Computed values

PBE run on Li2Be2CTe (space group P4mm) finished: mean density of states in a window of roughly ±0.2 eV centred on EF = 0.173 states/eV per atom